DFT results

formula; case; method; remark; result
CH₃CH(CH₃)OH(ads) → CH₃CH(CH₂)OH(ads) + H(ads) on acetylacetonate-covered Rh(111) (1.9 ligands/nm²); 1.57 nm² cell, acac: acetylacetonate; harmonic transition-state theory on optB88-vdW//rev-vdW-DF2; "the same calculation in rev-vdW-DF2 missed its lab check on clean surfaces' barriers; may be too fast, as any rise to the separated fragments isn't counted"; "200 °C forward rate constant, log10(k/s⁻¹) 4.6; 300 °C forward rate constant, log10(k/s⁻¹) 6.0; 400 °C forward rate constant, log10(k/s⁻¹) 7.0"
decomposition step of surface-bound cyclic C(CF₃)CHC(CF₃)OSiHO to cyclic C(CF₃)CHC(CF₃)OSiO plus adsorbed H on Ir(111); -; harmonic transition-state theory on r2SCAN+rVV10//rev-vdW-DF2; "the same calculation in rev-vdW-DF2 missed its lab check on barriers; the saddle is mainly another motion than the bond's breaking"; "200 °C forward rate constant, log10(k/s⁻¹) 4.6; 300 °C forward rate constant, log10(k/s⁻¹) 6.1; 400 °C forward rate constant, log10(k/s⁻¹) 7.2; log10(k_rev/s⁻¹) at 300 °C, per site at unit coverages 7.0"
the reaction MoO2(acac)2* + O* → MoO2(CH3C(O)CHC(CH2)O)(acac)* + OH* on Mo(111); acac: acetylacetonate; harmonic transition-state theory on r2SCAN+rVV10//rev-vdW-DF2; the same calculation in rev-vdW-DF2 missed its lab check on barriers; "log10 k_fwd (s⁻¹ per site, unit coverages) at 200 °C 5.7; log10 k_fwd (s⁻¹ per site, unit coverages) at 300 °C 6.9; log10 k_fwd (s⁻¹ per site, unit coverages) at 400 °C 7.8; log10(k_rev/s⁻¹) at 300 °C, per site at unit coverages 0.5"